r2SCAN+rVV10 predicts that the etch reaction SnF4(s) + 3 CH3OH(g) → SnF(OCH3)3(g) + 3 HF(g) of bulk SnF4 (I4/mmm) has an overall reaction energy per atom removed of 2.98 eV.
ωB97M-V//r2SCAN+rVV10 predicts that the etch reaction AlF3(s) + DME(g) → AlF3(DME)(g) (DME = 1,2-dimethoxyethane) of bulk AlF₃ crystal (R-3c) (remark: only r2SCAN+rVV10 has a lab check's verdict) has an overall reaction energy per atom removed of 1.54 eV.
HSE06-D3(BJ)//r2SCAN+rVV10 gives the reaction Zr* + 4 F* + Hhfac(g) → Zr vacancy + ZrF3(hfac)(g) + HF(g) at a top Zr atom (originally bonded to 6 F; already out on the surface, 6.4 Å from its lattice site) on fluorinated monoclinic ZrO2(-111), with 18.0 F per nm² (in a rebuilt form of the surface, 1.33 nm² cell) (remark: r2SCAN+rVV10 missed its lab check on which materials etch; the surface has many rebuilt forms, and lower ones may exist; the surface is metastable, as it has a lower form) an overall reaction energy per atom removed of 2.39 eV.
rev-vdW-DF2//r2SCAN+rVV10 gives the reaction Zn* + 2 F* + 2 Hacnac(g) → Zn vacancy + Zn(acnac)2(g) + 2 HF(g) (acnac = 4-iminopent-2-en-2-olate) at a top Zn atom (originally bonded to 5 F) on (110) surface of ZnF₂ (1.65 nm² supercell) (remark: r2SCAN+rVV10 missed its lab check on which materials etch) an overall reaction energy per atom removed of 2.40 eV.